{"formula": "silicon dangling bond backed by two Si and one Ge near the interface of SiO₂ on Si₀.₅Ge₀.₅(001) biaxially strained to Si", "case": "0.8 Å into the Si0.5Ge0.5 from interface 2, total charge +1, reaction: Si-H + H in a bond of the channel → bare Si + H2", "xc": "HSE06 hybrid DFT", "remark": "one path at one site in one model; the H2 is bound to the site; this method missed its lab check", "Ea,rev [eV]": 0.35}